Calculated properties

BaAlGaSe$_{4}$ (space group Ama2), uniaxial [001] strain of -1.5% by HSE06 => calculated band gap 3.41 eV
Na$_{2}$LaInTe$_{4}$ (space group P2/m) by PBEsol (remark: without LO-TO splitting) => top optical phonon 161 cm⁻¹
Zr2Al (space group I4/mcm) by LAK => calculated band gap 0.00 eV [experiment: Zr2Al (phase not stated): band gap = 0 eV (metallic, no gap)]
YNbGe (space group P4/nmm) by PET-MAD-S 1.6 (machine-learned potential) (remark: without LO-TO splitting) => top optical phonon 223 cm⁻¹